DFT results

Crystal & Symmetry & Case & Method & Remark & Result & experiment \\
\hline
Al1 Fe3 & Fm3̄m & -2.4% uniaxial strain along [111] & HSE06 & doubtful: the cells may be in different spin or electronic states, so their differences needn't come from the stated change & mean density of states in a window of roughly ±0.2 eV centred on EF 0.384 states/eV per atom; spin polarisation of the electronic states near the Fermi level -37.16 %; largest on-site spin moment 2.994 μB; strain energy per atom -5.736 meV per atom; uniaxial stress (+ tensile, − compressive) -0.475 GPa & unstrained Al1 Fe3 (D03, Fm-3m): ordered moment = 1.46 μB (for Fe, 298 K, A site, neutron diffraction) \\
Bi3Se4 & R-3m & at 1.5 GPa & rev-vdW-DF2 & - & mean density of states in a window of roughly ±0.2 eV centred on EF 0.420 states/eV per atom & - \\
PtCo3Al4 & P4/mmm & +1.5% uniaxial strain along [110], other dimensions held & r2SCAN & - & mean density of states in a window of roughly ±0.2 eV centred on EF 0.311 states/eV per atom; strain energy per atom 2.908 meV per atom; uniaxial stress (+ tensile, − compressive) 5.157 GPa & - \\
Pb3 Ru7 & C2/m & - & r²SCAN+SOC & - & mean density of states in a window of roughly ±0.2 eV centred on EF 1.162 states/eV per atom & - \\
Au2 Mo1 Pd6 & C2/m & - & r2SCAN & - & mean density of states in a window of roughly ±0.2 eV centred on EF 0.897 states/eV per atom & - \\
Ta4 W5 & P3̄m1 & - & HSE06 & - & mean density of states in a window of roughly ±0.2 eV centred on EF 0.589 states/eV per atom & - \\
Al4 Pt2 Ru1 & R3m & - & HSE06 & doubtful: the average over energy may be far from the value at the Fermi level itself, and can even change the other way & mean density of states in a window of roughly ±0.2 eV centred on EF 0.388 states/eV per atom & - \\
Mg1 N1 Sc2 & P6₃/mmc & -3% biaxial strain in the (0001) plane & vdW-DF & - & mean density of states in a window of roughly ±0.2 eV centred on EF 1.005 states/eV per atom & - \\
Au4Pb & I4/m & - & HSE06 & doubtful: it relaxed to a cell whose proportions differ from the given one's by over 8% & mean density of states in a window of roughly ±0.2 eV centred on EF 0.277 states/eV per atom; C11 110.4 GPa; C12 74.99 GPa; C13 103.8 GPa; C33 105.0 GPa; C44 47.51 GPa & - \\
TiTaCu5Pt & Pmm2 & -3.6% biaxial strain in the (001) plane, other dimensions held & HSE06 & - & mean density of states in a window of roughly ±0.2 eV centred on EF 0.470 states/eV per atom & - \\
Ba1 Cd2 Ge2 Li2 & R3̄m & -1% uniaxial strain along [1-100] & AM05 & - & mean density of states in a window of roughly ±0.2 eV centred on EF 0.258 states/eV per atom & - \\
In & Im-3m & - & HSE03 & - & mean density of states in a window of roughly ±0.2 eV centred on EF 0.455 states/eV per atom; avg. Fermi velocity vF 15.29 10⁵ m/s; C11 36.94 GPa; C12 37.87 GPa; C44 9.18 GPa & - \\
Hf4 N4 W1 & I4/m & +3.6% biaxial strain in the (100) plane & OFR2 & - & mean density of states in a window of roughly ±0.2 eV centred on EF 0.203 states/eV per atom & - \\
HfSnMgN & Cmcm & on the lattice of HfSnZnN & LDA & - & mean density of states in a window of roughly ±0.2 eV centred on EF 0.350 states/eV per atom & - \\
C2 Cr1 V2 & Cmc2₁ & - & TPSS & - & mean density of states in a window of roughly ±0.2 eV centred on EF 0.661 states/eV per atom & - \\
Mo1 Si1 Zr1 & I4/mmm & - & AM05 & - & mean density of states in a window of roughly ±0.2 eV centred on EF 0.565 states/eV per atom & - \\